Q: What does r²SCAN give for In2Nb3S6 (R32)?
A: The shear modulus is 24 GPa and the Young's modulus is 58 GPa.

Q: What does r²SCAN give for Sc$_5$Bi$_4$Se (R-3m)?
A: The bulk modulus is 67 GPa.